{"formula": "4H-carborundum", "case": "Be at the Si position, 4H, Si(h) site, q = -2", "xc": "PBEsol", "distance from Be to C (the 3 nearest C) [Å]": 1.89, "stretching force constant between Be and C (the 3 nearest C) [eV/Å²]": 3.2, "distance from Be to C (the 4th nearest C) [Å]": 1.91, "stretching force constant between Be and C (the 4th nearest C) [eV/Å²]": 2.8}